triclinic CuNpF6 (P-1) by r2SCAN+U → spontaneous magnetization 0.20 T
monoclinic Sc3SiSe (P21/m) by r2SCAN → spontaneous magnetization 0.057 T, electron spin polarisation at εF -32 %
orthorhombic GdFe6Sn6 (Cmcm) by r2SCAN → spontaneous magnetization 0.38 T, electron spin polarisation at εF -20 %
tetragonal Ti2NbAuC (P4/mmm) by r2SCAN → spontaneous magnetization 0.15 T, electron spin polarisation at εF 59 %
trigonal Mn5Te8 (P-3m1) by r2SCAN+rVV10 → spontaneous magnetization 0.65 T, electron spin polarisation at εF 90 %
monoclinic MnNbCl6 (C2/c) by r2SCAN+U+rVV10 → spontaneous magnetization 0.23 T
monoclinic K3Ce2PaTe6 (C2/m) by r2SCAN+rVV10 → spontaneous magnetization 0.10 T, electron spin polarisation at εF 100 %
orthorhombic Sc5GaSb3 (Pnma) by r2SCAN → spontaneous magnetization 0.047 T, electron spin polarisation at εF 45 %
tetragonal Co2Ga (I4/mmm) by r2SCAN → spontaneous magnetization 1.07 T, electron spin polarisation at εF -58 %
C7H11NNiO8 (P-1) by r2SCAN+U+rVV10 → spontaneous magnetization 0.094 T
EuGe (Cmcm) by r2SCAN → spontaneous magnetization 1.60 T, electron spin polarisation at εF 82 %
cubic CrRhZnGa (F-43m) by r2SCAN → spontaneous magnetization 0.70 T, electron spin polarisation at εF -15 %
monoclinic Ni5RuRh4 (C2/m) by r2SCAN → spontaneous magnetization 0.70 T, electron spin polarisation at εF -25 %
rhombohedral Ba6H8S (R-3) by r2SCAN → spontaneous magnetization 0.065 T, electron spin polarisation at εF 97 %
tetragonal LaHfSn (P4/nmm) by r2SCAN → spontaneous magnetization 0.095 T, electron spin polarisation at εF 4 %
Rh2PdPt9 (P4/mmm) by r2SCAN → spontaneous magnetization 0.41 T, electron spin polarisation at εF -18 %
monoclinic Cs4UGe8O20 (P21/c) by r2SCAN+U → spontaneous magnetization 0.041 T
tetragonal ScHf2Si2 (P4/mbm) by r2SCAN → spontaneous magnetization 0.090 T, electron spin polarisation at εF -1 %
monoclinic Co2NiIr (P2/m) by r2SCAN → spontaneous magnetization 1.24 T, electron spin polarisation at εF -51 %
orthorhombic CaFe5Si3 (Cmcm) by r2SCAN → spontaneous magnetization 1.01 T, electron spin polarisation at εF -14 %
monoclinic Ba4Rh2In3 (C2/m) by r2SCAN → spontaneous magnetization 0.023 T, electron spin polarisation at εF 18 %
K3PbPu3Se8 (R-3m) by r2SCAN+rVV10 → spontaneous magnetization 0.32 T, electron spin polarisation at εF 100 %
rhombohedral Cs2Cu3HfF12 (R-3m) by r2SCAN → spontaneous magnetization 0.039 T
tetragonal MoMnCo2 (P4/mmm) by r2SCAN → spontaneous magnetization 1.56 T, electron spin polarisation at εF 71 %
cubic WCrFeAl (F-43m) by r2SCAN → spontaneous magnetization 0.25 T, electron spin polarisation at εF -50 %
tetragonal Co3PdPt12 (P4/mmm) by r2SCAN → spontaneous magnetization 0.48 T, electron spin polarisation at εF -3 %
trigonal NaMnCrCl6 (P-31c) by r2SCAN+U → spontaneous magnetization 0.44 T
orthorhombic Ni2RhB (Cmcm) by r2SCAN → spontaneous magnetization 0.16 T, electron spin polarisation at εF -40 %
rhombohedral Rb2Zn3RuF12 (R-3m) by r2SCAN → spontaneous magnetization 0.082 T
monoclinic Fr2Pu2O7 (C2/m) by r2SCAN → spontaneous magnetization 0.21 T
cubic SrCaIr4 (F-43m) by r2SCAN → spontaneous magnetization 0.099 T, electron spin polarisation at εF 4 %
tetragonal VZnAl2 (I-4m2) by r2SCAN → spontaneous magnetization 0.21 T, electron spin polarisation at εF -94 %